{"compound": "protolytic elimination of H2 from SiH2I2 + CH3SH to form SiHI2SCH3 in the gas phase", "method": "transition-state theory with Eckart tunneling on CCSD(T)//ωB97X-D3(BJ)", "remark": "the same calculation in ωB97M-V missed its lab check on rates; its basis overbinds saddles with such heavy atoms, so the barrier is probably too low", "log10 of the bimolecular rate constant in cm³/(molecule·s) at 100 °C (high-pressure limit)": -38.6, "log10 of the bimolecular rate constant in cm³/(molecule·s) at 200 °C (high-pressure limit)": -33.7, "log10 of the bimolecular rate constant in cm³/(molecule·s) at 300 °C (high-pressure limit)": -30.4, "log10 of the bimolecular rate constant in cm³/(molecule·s) at 400 °C (high-pressure limit)": -28.0}
{"compound": "the gas-phase ligand exchange HfH2(CH3O)2 + SiH4 → HfH3(CH3O) + SiH3OCH3", "method": "transition-state theory with Eckart tunneling on PW6B95-D3(BJ)//ωB97X-D3(BJ)", "remark": "not checked against measurements", "log10 of the bimolecular rate constant in cm³/(molecule·s) at 100 °C (high-pressure limit)": -26.6, "log10 of the bimolecular rate constant in cm³/(molecule·s) at 200 °C (high-pressure limit)": -22.8, "log10 of the bimolecular rate constant in cm³/(molecule·s) at 300 °C (high-pressure limit)": -20.4, "log10 of the bimolecular rate constant in cm³/(molecule·s) at 400 °C (high-pressure limit)": -19.0}
{"compound": "protolytic elimination of HF from Rh(OH)2F4 + H2O to form Rh(OH)3F3 in the gas phase", "method": "transition-state theory with Eckart tunneling on PW6B95-D3(BJ)//ωB97X-D3(BJ)", "remark": "the same calculation in ωB97M-V missed its lab check on rates", "log10 of the bimolecular rate constant in cm³/(molecule·s) at 100 °C (high-pressure limit)": -20.0, "log10 of the bimolecular rate constant in cm³/(molecule·s) at 200 °C (high-pressure limit)": -18.5, "log10 of the bimolecular rate constant in cm³/(molecule·s) at 300 °C (high-pressure limit)": -17.6, "log10 of the bimolecular rate constant in cm³/(molecule·s) at 400 °C (high-pressure limit)": -16.9}
{"compound": "gas-phase ligand exchange Al(CH3CH(CH3)O)(CH3)2 + SiCl(CH3)3 → Al(CH3)2Cl + Si(CH3)3(OCH(CH3)2)", "method": "transition-state theory with Eckart tunneling on ωB97M-V//ωB97X-D3(BJ)", "remark": "not checked against measurements; overstated, as the saddle lies below the reactants", "log10 of the bimolecular rate constant in cm³/(molecule·s) at 100 °C (high-pressure limit)": -15.4, "log10 of the bimolecular rate constant in cm³/(molecule·s) at 200 °C (high-pressure limit)": -15.7, "log10 of the bimolecular rate constant in cm³/(molecule·s) at 300 °C (high-pressure limit)": -15.9, "log10 of the bimolecular rate constant in cm³/(molecule·s) at 400 °C (high-pressure limit)": -16.0}
{"compound": "gas-phase reaction Mo((CH3)3CN)2(N(CH3)2)2 + SiH3OH → Mo((CH3)3CNH)((CH3)3CN)(N(CH3)2)2(OSiH3)", "system": "second reactant: a molecular model of a lone silanol, in its smallest model; surface modeled: silica", "method": "transition-state theory with Eckart tunneling on ωB97M-V//ωB97X-D3(BJ)", "remark": "not checked against measurements", "log10 of the bimolecular rate constant in cm³/(molecule·s) at 100 °C (high-pressure limit)": -18.5, "log10 of the bimolecular rate constant in cm³/(molecule·s) at 200 °C (high-pressure limit)": -18.0, "log10 of the bimolecular rate constant in cm³/(molecule·s) at 300 °C (high-pressure limit)": -17.6, "log10 of the bimolecular rate constant in cm³/(molecule·s) at 400 °C (high-pressure limit)": -17.3}
{"compound": "the gas-phase protolysis SiH(N(CH3)2)3 + PH3 → CH3N(CH3)Si(N(CH3)2)(PH2)N(CH3)CH3 + H2", "method": "transition-state theory with Eckart tunneling on PW6B95-D3(BJ)//ωB97X-D3(BJ)", "remark": "the same calculation in ωB97M-V missed its lab check on rates", "log10 of the bimolecular rate constant in cm³/(molecule·s) at 100 °C (high-pressure limit)": -46.7, "log10 of the bimolecular rate constant in cm³/(molecule·s) at 200 °C (high-pressure limit)": -39.9, "log10 of the bimolecular rate constant in cm³/(molecule·s) at 300 °C (high-pressure limit)": -35.3, "log10 of the bimolecular rate constant in cm³/(molecule·s) at 400 °C (high-pressure limit)": -32.1}
{"compound": "exchange reaction Al(CH3)2Cl(g) + GeH4(g) → AlH(CH3)Cl(g) + GeH3CH3(g)", "method": "transition-state theory with Eckart tunneling on PBE0-D3(BJ)//ωB97X-D3(BJ)", "remark": "not checked against measurements", "log10 of the bimolecular rate constant in cm³/(molecule·s) at 100 °C (high-pressure limit)": -29.5, "log10 of the bimolecular rate constant in cm³/(molecule·s) at 200 °C (high-pressure limit)": -26.2, "log10 of the bimolecular rate constant in cm³/(molecule·s) at 300 °C (high-pressure limit)": -24.0, "log10 of the bimolecular rate constant in cm³/(molecule·s) at 400 °C (high-pressure limit)": -22.4}
{"compound": "gas-phase ligand exchange Sn(N(CH3)2)4 + Zn(C2H5)2 → Sn(N(CH3)2)3(C2H5) + Zn(N(CH3)2)(C2H5)", "method": "transition-state theory with Eckart tunneling on ωB97M-V//ωB97X-D3(BJ)", "remark": "not checked against measurements; overstated, as the saddle lies below the reactants", "log10 of the bimolecular rate constant in cm³/(molecule·s) at 100 °C (high-pressure limit)": -15.7, "log10 of the bimolecular rate constant in cm³/(molecule·s) at 200 °C (high-pressure limit)": -15.8, "log10 of the bimolecular rate constant in cm³/(molecule·s) at 300 °C (high-pressure limit)": -15.9, "log10 of the bimolecular rate constant in cm³/(molecule·s) at 400 °C (high-pressure limit)": -15.9}
{"compound": "the gas-phase insertion Sn(CH3)4 + SiHCl → Sn(SiHClCH3)(CH3)3", "method": "transition-state theory with Eckart tunneling on PBE0-D3(BJ)//ωB97X-D3(BJ)", "remark": "the same calculation in ωB97M-V missed its lab check on rates; may be far slower at low pressure", "log10 of the bimolecular rate constant in cm³/(molecule·s) at 100 °C (high-pressure limit)": -14.4, "log10 of the bimolecular rate constant in cm³/(molecule·s) at 200 °C (high-pressure limit)": -14.4, "log10 of the bimolecular rate constant in cm³/(molecule·s) at 300 °C (high-pressure limit)": -14.3, "log10 of the bimolecular rate constant in cm³/(molecule·s) at 400 °C (high-pressure limit)": -14.2}
{"compound": "gas-phase abstraction Nb(N(CH3)2)5 + H → Nb(CH3NCH2)(N(CH3)2)4 + H2", "method": "transition-state theory with Eckart tunneling on ωB97M-V//ωB97X-D3(BJ)", "remark": "not checked against measurements", "log10 of the bimolecular rate constant in cm³/(molecule·s) at 100 °C (high-pressure limit)": -12.1, "log10 of the bimolecular rate constant in cm³/(molecule·s) at 200 °C (high-pressure limit)": -11.8, "log10 of the bimolecular rate constant in cm³/(molecule·s) at 300 °C (high-pressure limit)": -11.5, "log10 of the bimolecular rate constant in cm³/(molecule·s) at 400 °C (high-pressure limit)": -11.3}
{"compound": "protolytic elimination of CH4 from SiCl(CH3)(OCH3)2 + CH3OH to form SiCl(OCH3)3 in the gas phase", "method": "transition-state theory with Eckart tunneling on r2SCAN-D4//ωB97X-D3(BJ)", "remark": "the same calculation in ωB97M-V missed its lab check on rates", "log10 of the bimolecular rate constant in cm³/(molecule·s) at 100 °C (high-pressure limit)": -35.3, "log10 of the bimolecular rate constant in cm³/(molecule·s) at 200 °C (high-pressure limit)": -31.2, "log10 of the bimolecular rate constant in cm³/(molecule·s) at 300 °C (high-pressure limit)": -28.4, "log10 of the bimolecular rate constant in cm³/(molecule·s) at 400 °C (high-pressure limit)": -26.4}
{"compound": "exchange reaction HfCl4(g) + In(CH3)3(g) → Hf(CH3)Cl3(g) + In(CH3)2Cl(g)", "method": "transition-state theory with Eckart tunneling on PBE0-D3(BJ)//ωB97X-D3(BJ)", "remark": "not checked against measurements; overstated, as the saddle lies below the reactants", "log10 of the bimolecular rate constant in cm³/(molecule·s) at 100 °C (high-pressure limit)": -13.1, "log10 of the bimolecular rate constant in cm³/(molecule·s) at 200 °C (high-pressure limit)": -13.5, "log10 of the bimolecular rate constant in cm³/(molecule·s) at 300 °C (high-pressure limit)": -13.7, "log10 of the bimolecular rate constant in cm³/(molecule·s) at 400 °C (high-pressure limit)": -13.9}
{"compound": "protolytic cleavage of a ligand from GaF3 by CH3C(O)OH yielding Ga(CH3C(O)O)F2 and HF in the gas phase", "method": "transition-state theory with Eckart tunneling on CCSD(T)//ωB97X-D3(BJ)", "remark": "the same calculation in ωB97M-V missed its lab check on rates; in ωB97M-V at 300 °C it's limited by collisions, so only an upper bound; overstated, as the saddle lies below the reactants; its basis overbinds saddles with such heavy atoms, so the barrier is probably too low", "log10 of the bimolecular rate constant in cm³/(molecule·s) at 100 °C (high-pressure limit)": -9.5, "log10 of the bimolecular rate constant in cm³/(molecule·s) at 200 °C (high-pressure limit)": -9.4, "log10 of the bimolecular rate constant in cm³/(molecule·s) at 300 °C (high-pressure limit)": -9.4, "log10 of the bimolecular rate constant in cm³/(molecule·s) at 400 °C (high-pressure limit)": -9.4}
{"compound": "protolytic elimination of CH4 from SiH(CH3)3 + H2 to form SiH2(CH3)2 in the gas phase", "method": "transition-state theory with Eckart tunneling on ωB97M-V//ωB97X-D3(BJ)", "remark": "this method missed its lab check on rates", "log10 of the bimolecular rate constant in cm³/(molecule·s) at 100 °C (high-pressure limit)": -52.6, "log10 of the bimolecular rate constant in cm³/(molecule·s) at 200 °C (high-pressure limit)": -44.3, "log10 of the bimolecular rate constant in cm³/(molecule·s) at 300 °C (high-pressure limit)": -38.7, "log10 of the bimolecular rate constant in cm³/(molecule·s) at 400 °C (high-pressure limit)": -34.7}
{"compound": "homogeneous gas reaction Pt(CH3)2(CO)2 + O → Pt(CH2)(CH3)(CO)2 + OH (abstraction by O)", "method": "transition-state theory with Eckart tunneling on PW6B95-D3(BJ)//ωB97X-D3(BJ)", "remark": "not checked against measurements", "log10 of the bimolecular rate constant in cm³/(molecule·s) at 100 °C (high-pressure limit)": -12.1, "log10 of the bimolecular rate constant in cm³/(molecule·s) at 200 °C (high-pressure limit)": -12.0, "log10 of the bimolecular rate constant in cm³/(molecule·s) at 300 °C (high-pressure limit)": -12.0, "log10 of the bimolecular rate constant in cm³/(molecule·s) at 400 °C (high-pressure limit)": -11.9}
{"compound": "Rh(CH2CHCH2)(CO) + HF → RhH(CH2CHCH2)F(CO) (gas phase, oxidative addition)", "method": "transition-state theory with Eckart tunneling on PW6B95-D3(BJ)//ωB97X-D3(BJ)", "remark": "the same calculation in ωB97M-V missed its lab check on rates; may be far slower at low pressure", "log10 of the bimolecular rate constant in cm³/(molecule·s) at 100 °C (high-pressure limit)": -19.3, "log10 of the bimolecular rate constant in cm³/(molecule·s) at 200 °C (high-pressure limit)": -18.0, "log10 of the bimolecular rate constant in cm³/(molecule·s) at 300 °C (high-pressure limit)": -17.1, "log10 of the bimolecular rate constant in cm³/(molecule·s) at 400 °C (high-pressure limit)": -16.5}
{"compound": "gas-phase silylation TaH3Cp2 + SiH4 → TaH3(SiH3)Cp + CpH", "method": "transition-state theory with Eckart tunneling on r2SCAN-D4//ωB97X-D3(BJ)", "remark": "not checked against measurements", "log10 of the bimolecular rate constant in cm³/(molecule·s) at 100 °C (high-pressure limit)": -42.8, "log10 of the bimolecular rate constant in cm³/(molecule·s) at 200 °C (high-pressure limit)": -35.0, "log10 of the bimolecular rate constant in cm³/(molecule·s) at 300 °C (high-pressure limit)": -30.6, "log10 of the bimolecular rate constant in cm³/(molecule·s) at 400 °C (high-pressure limit)": -27.9}
{"compound": "gas-phase abstraction Sc(N(CH3)2)3 + OH → Sc(CH3NCH2)(N(CH3)2)2 + H2O", "method": "transition-state theory with Eckart tunneling on PBE0-D3(BJ)//ωB97X-D3(BJ)", "remark": "not checked against measurements; in ωB97M-V at 300 °C it's limited by collisions, so only an upper bound; overstated, as the saddle lies below the reactants; the pair may be trapped as a complex", "log10 of the bimolecular rate constant in cm³/(molecule·s) at 100 °C (high-pressure limit)": -9.3, "log10 of the bimolecular rate constant in cm³/(molecule·s) at 200 °C (high-pressure limit)": -9.2, "log10 of the bimolecular rate constant in cm³/(molecule·s) at 300 °C (high-pressure limit)": -9.2, "log10 of the bimolecular rate constant in cm³/(molecule·s) at 400 °C (high-pressure limit)": -9.1}
{"compound": "the gas-phase ligand exchange RuCl4 + SiH2I2 → RuCl3I + SiH2ClI", "method": "transition-state theory with Eckart tunneling on PW6B95-D3(BJ)//ωB97X-D3(BJ)", "remark": "not checked against measurements; a ground state's spin is unsure; part of the path wasn't followed, so the barrier may be higher", "log10 of the bimolecular rate constant in cm³/(molecule·s) at 100 °C (high-pressure limit)": -23.0, "log10 of the bimolecular rate constant in cm³/(molecule·s) at 200 °C (high-pressure limit)": -21.3, "log10 of the bimolecular rate constant in cm³/(molecule·s) at 300 °C (high-pressure limit)": -20.1, "log10 of the bimolecular rate constant in cm³/(molecule·s) at 400 °C (high-pressure limit)": -19.3}
{"compound": "NiCl2 + N2H4 → Ni(NH2)2Cl2 (gas phase, oxidative addition)", "method": "transition-state theory with Eckart tunneling on ωB97M-V//ωB97X-D3(BJ)", "remark": "this method missed its lab check on rates; spin-contaminated; needs a change of spin, so may be far slower; may be far slower at low pressure; the pair may be trapped as a complex", "log₁₀ k∞ at 100 °C (triplet PES, k∞ in cm³ molec⁻¹ s⁻¹)": -26.3, "log₁₀ k∞ at 200 °C (triplet PES, k∞ in cm³ molec⁻¹ s⁻¹)": -23.3, "log₁₀ k∞ at 300 °C (triplet PES, k∞ in cm³ molec⁻¹ s⁻¹)": -21.3, "log₁₀ k∞ at 400 °C (triplet PES, k∞ in cm³ molec⁻¹ s⁻¹)": -19.9}
{"compound": "gas-phase protolysis MoCp2Cl2 + CH3OH → Mo(CH3O)CpCl2 + CpH", "method": "transition-state theory with Eckart tunneling on ωB97M-V//ωB97X-D3(BJ)", "remark": "this method missed its lab check on rates; needs a change of spin, so may be far slower; another path, which needs no crossing of spins, may set the rate", "log₁₀ k∞ at 100 °C (triplet PES, k∞ in cm³ molec⁻¹ s⁻¹)": -28.5, "log₁₀ k∞ at 200 °C (triplet PES, k∞ in cm³ molec⁻¹ s⁻¹)": -25.5, "log₁₀ k∞ at 300 °C (triplet PES, k∞ in cm³ molec⁻¹ s⁻¹)": -23.5, "log₁₀ k∞ at 400 °C (triplet PES, k∞ in cm³ molec⁻¹ s⁻¹)": -22.1}
{"compound": "gas-phase abstraction from Ti(CH3)Cl3 by CH3 to form Ti(CH3)Cl2 and CH3Cl", "method": "transition-state theory with Eckart tunneling on PW6B95-D3(BJ)//ωB97X-D3(BJ)", "remark": "not checked against measurements", "log10 of the bimolecular rate constant in cm³/(molecule·s) at 100 °C (high-pressure limit)": -19.1, "log10 of the bimolecular rate constant in cm³/(molecule·s) at 200 °C (high-pressure limit)": -17.6, "log10 of the bimolecular rate constant in cm³/(molecule·s) at 300 °C (high-pressure limit)": -16.7, "log10 of the bimolecular rate constant in cm³/(molecule·s) at 400 °C (high-pressure limit)": -16.0}
{"compound": "the gas-phase ligand exchange NiCl2 + SiH3N(CH3)2 → Ni(N(CH3)2)Cl + SiH3Cl", "method": "transition-state theory with Eckart tunneling on r2SCAN-D4//ωB97X-D3(BJ)", "remark": "not checked against measurements; the pair may be trapped as a complex", "log10 of the bimolecular rate constant in cm³/(molecule·s) at 100 °C (high-pressure limit)": -14.2, "log10 of the bimolecular rate constant in cm³/(molecule·s) at 200 °C (high-pressure limit)": -14.2, "log10 of the bimolecular rate constant in cm³/(molecule·s) at 300 °C (high-pressure limit)": -14.2, "log10 of the bimolecular rate constant in cm³/(molecule·s) at 400 °C (high-pressure limit)": -14.1}
{"compound": "protolytic elimination of HF from TiF4 + PH3 to form Ti(PH2)F3 in the gas phase", "method": "transition-state theory with Eckart tunneling on CCSD(T)//ωB97X-D3(BJ)", "remark": "the same calculation in ωB97M-V missed its lab check on rates; its basis overbinds saddles with such heavy atoms, so the barrier is probably too low", "log10 of the bimolecular rate constant in cm³/(molecule·s) at 100 °C (high-pressure limit)": -36.0, "log10 of the bimolecular rate constant in cm³/(molecule·s) at 200 °C (high-pressure limit)": -31.1, "log10 of the bimolecular rate constant in cm³/(molecule·s) at 300 °C (high-pressure limit)": -27.9, "log10 of the bimolecular rate constant in cm³/(molecule·s) at 400 °C (high-pressure limit)": -25.6}